Q: What does DFT (PBEsol) give for Ag substituting for Cu in RhCu2Al4 (Cmmm) (1 in 8)?
A: The a is 6.112 Å, the b-axis lattice constant is 8.104 Å, the c is 4.072 Å, the average distance from the dopant site to its 12 nearest neighbors is 2.718 Å and the volume change per atom is 1.653 %.